Computed values

Compound & Case & Functional & Electron affinity [eV] & experiment \\
\hline
romarchite (SnO) & two-dimensional crystal, 5-layer-thick film & r²SCAN+rVV10 & 4.05 & SnO (P4/nmm): electron affinity = 3.8 eV (printed film about 4 nm thick, UPS) \\